First-principles data

When Ba7Sn(BO3)6 in R-3 (elements: Ba and Sn) is calculated with r2SCAN meta-GGA, the lowest Ba–Sn antisite pair formation energy is 1.42 eV.